Simulation summary

## reaction CH3CH2I* → C2H5* + I* on Mo(110) with 1.1 toluene per nm² preadsorbed, surface cell area 1.75 nm²
RPBE//rev-vdW-DF2 results
remark: the clean surface's cell may differ in width; further bonds break past the saddle
ΔETS relative to the clean surface (gas-phase reference for both): 0.06 eV

## reaction (CH3)2NNH2* → N(CH3)2* + NH2* on Ru(0001) precovered with 1.9 (MeCp) per nm², surface cell area 1.59 nm²
r2SCAN+rVV10//rev-vdW-DF2 results
remark: the same calculation in rev-vdW-DF2 missed its lab check on clean surfaces' barriers; the clean surface's cell may differ in width
ΔETS relative to the clean surface (gas-phase reference for both): 0.54 eV